Crystal, Symmetry, Method, Remark, Result
orthorhombic CrAmO₃, No. 62, r²SCAN+U shifted to the HSE06 gap, -, index of refraction along a at a wavelength of 589 nm 2.40; index of refraction along b at a wavelength of 589 nm 2.53; n_c(589 nm) 2.42
hexagonal Sc₆NiBi₂, No. 189, r2SCAN, -, avg. Im ε_inter for λ from 800 to 2500 nm 25
NbNiIrAl, I-4m2, r2SCAN, -, absorption cross section per unit volume of a small sphere in water from 400 to 700 nm 9.8 μm²/μm³; absorption cross section per unit volume of a small sphere in water from 700 to 1350 nm 2.4 μm²/μm³
orthorhombic ZnV₃O₈, No. 45, r²SCAN+U, -, zz component of the Zn electric-field-gradient tensor in its principal axis system 1.95 ×10²¹ V/m²; EFG asymmetry (Zn) 0.75; magnitude of the Zn quadrupole coupling constant 5.74 MHz; highest NQR transition frequency for Zn 1.58 MHz
LaY2Mg3Ir3, Amm2, r2SCAN, "metallic, and in good metals electrons carry most of the heat", bulk-to-shear modulus ratio 2.41; longitudinal acoustic velocity 4.14 km s⁻¹; transverse sound velocity 2.14 km s⁻¹; v_m 2.39 km s⁻¹; Θ_D 258 K; minimum lattice thermal conductivity 0.61 W m⁻¹ K⁻¹
trigonal LiTlAl₂Br₈, No. 147, r²SCAN+rVV10 shifted to the HSE06 gap, -, lowest photon energy with direct absorption coefficient α_dir ≥ 1 μm⁻¹ 5.60 eV; theoretical absorption threshold measured from the band-gap energy 0.08 eV; lowest photon energy with direct absorption coefficient α_dir ≥ 10 μm⁻¹ 5.65 eV; direct optical absorption coefficient α at λ = 589 nm 0.00 per μm; photovoltaic efficiency limit of a 0.5 μm film from direct optical transitions 0.0 %
hexagonal Tm₃Ni₇B₂, No. 194, r2SCAN, -, ε_2^inter(0.5 eV) 44; ε_2^inter(0.75 eV) 61; ε_2^inter(1 eV) 53; ε_2^inter(1.25 eV) 38; ε_2^inter(1.5 eV) 32; ε_2^inter(2 eV) 22
monoclinic HgAu₂Se₂, No. 12, r²SCAN+rVV10, -, E_f -0.10 eV/atom